With WC, we obtain for a neutral Sn interstitial in SnSi3 (R-3m) (32-atom cell, Sn-rich) (remark: doubtful: it includes the strain energy of another functional's geometry) an E_form of 2.94 eV. Calculations on a neutral Se-on-Te antisite in ordered PbSe0.75Te0.25 (#166) (32 atoms per supercell, pure elements as reference) with PET-OMat-S (machine-learned potential) yield an E_form of -0.27 eV. With SevenNet-l3i5 (machine-learned potential), we obtain for the neutral Ta self-interstitial in TaZrHf2O8 (#38) (24 atoms per supercell, pure elements as reference) an E_form of 5.44 eV. Calculations on a neutral As-on-P antisite in ordered InP0.5As0.5 (#156) (36 atoms per supercell, pure elements as reference) with PET-OMat-S+D3(BJ) (machine-learned potential) yield an E_form of 0.03 eV. With PBE, we obtain for a neutral Ru-on-Sb antisite in TaRuSb (F-43m) (24-atom cell, from the pure elements) an E_form of 3.74 eV. Calculations on a neutral Ti vacancy in ordered Zr0.5Ti0.5Si2 (#38) (30 atoms per supercell, pure elements as reference) with PBEsol yield an E_form of 2.98 eV. Calculations on a neutral Mg vacancy in ordered Mg0.5Zn0.5O (#8) (referenced to the elemental phases, 32 atoms per supercell, biaxial ε∥ = -2% in (10-10)) with SevenNet-0 (machine-learned potential) yield an E_form of 7.82 eV. With SevenNet-l3i5 (machine-learned potential), we obtain for a neutral H interstitial in Pt (I4/mmm) (under -1% of biaxial strain in the (001) plane, 27-atom cell, from the pure elements) an E_form of 1.18 eV. Calculations on a neutral W vacancy in AlWNbC (#186) (32 atoms per supercell, pure elements as reference) with PBE (remark: doubtful: it includes the strain energy of another functional's geometry) yield an E_form of 1.39 eV. Calculations on a neutral Pt vacancy in LiMgPtSn (F-43m) (32-atom cell, from the pure elements) with RPBE (remark: doubtful: it includes the strain energy of another functional's geometry) yield an E_form of 2.34 eV. Calculations on a neutral Zr vacancy in Zr2CS MAX phase (#194) (32 atoms per supercell, pure elements as reference) with r²SCAN yield an E_form of 4.56 eV. With MACE-MPA-0 (machine-learned potential), we obtain for a neutral Ta vacancy in Nb2TaN3 (#187) (24 atoms per supercell, pure elements as reference) an E_form of 2.44 eV. Calculations on a neutral H interstitial in CuAlTi2 (#123) (32 atoms per supercell, pure elements as reference) with PET-OMat-S (machine-learned potential) yield an E_form of -0.26 eV. Calculations on a neutral Ti vacancy in HfTiCN (#123) (biaxially strained by -1% in the (001) plane (ordered-cell indices), supercell of 32 atoms, chemical potentials of the pure elements) with PET-OMAD-S (machine-learned potential) yield an E_form of 5.82 eV. With PW91, we obtain for a neutral W vacancy (site 2 of 2) in ordered W0.75Mo0.25Si2 (#65) (36 atoms per supercell, pure elements as reference) (remark: doubtful: it includes the strain energy of another functional's geometry) an E_form of 2.94 eV. Calculations on a neutral C-on-N antisite (next to 5 Ta) in NbTa5C3N3 (#44) (36 atoms per supercell, pure elements as reference) with PBEsol yield an E_form of 2.61 eV.